DFT results

AgBiS₂ [R3̄m], Ag vacancy (VAg), in the growth limit that most favours this defect; r2SCAN with HSE06 band edges; formation energy with Fermi level at valence band top (charge 0) 0.43 eV; formation energy with Fermi level at valence band top (charge -1) 0.43 eV
Bi2Te2O5(TeO3)2 [P21/c], Bi vacancy, site 4e at 0.14 0.12 0.08, in the growth that favours it most; r2SCAN with HSE06 band edges; formation energy with Fermi level at valence band top (charge -3) 7.62 eV
PdSeO3 [C2/m], O vacancy, site 8j at 0.22 0.31 0.71, in equilibrium with the phases into which the crystal would decompose; r2SCAN+rVV10 with HSE06 band edges (remark: further charges may be stable); formation energy with Fermi level at valence band top (charge +1) 1.23 eV; formation energy with Fermi level at valence band top (charge 0) 0.74 eV
Rb3PdH5 [P4/mbm], interstitial Li, in equilibrium with the phases into which the crystal would decompose; r2SCAN with HSE06 band edges (remark: further charges may be stable); formation energy with Fermi level at valence band top (charge +1) -1.75 eV; formation energy with Fermi level at valence band top (charge -1) 4.78 eV
RbTi₂Br₉ [P2/c], Al incorporated on the Ti sublattice (AlTi), in equilibrium with the host's decomposition products; r2SCAN+rVV10 with HSE06 band edges (remark: further charges may be stable); formation energy with Fermi level at valence band top (charge 0) 1.66 eV; formation energy with Fermi level at valence band top (charge -1) 2.89 eV
RbYS2 [R-3m], Cl on S's site, in the growth that favours it most; r2SCAN+rVV10 with HSE06 band edges; formation energy with Fermi level at valence band top (charge +1) -2.03 eV; formation energy with Fermi level at valence band top (charge 0) 1.17 eV
La₃ZnAlS₇ [P6₃], Zn on the Al site (ZnAl), in the growth limit that most favours this defect; r2SCAN with HSE06 band edges (remark: further charges may be stable); formation energy with Fermi level at valence band top (charge +1) 1.04 eV; formation energy with Fermi level at valence band top (charge -1) 2.06 eV
Y3Au3Sb4 [I-43d], interstitial Sb, in the growth that favours it most; r2SCAN with HSE06 band edges (remark: further charges may be stable); formation energy with Fermi level at valence band top (charge +1) 2.22 eV; formation energy with Fermi level at valence band top (charge 0) 3.19 eV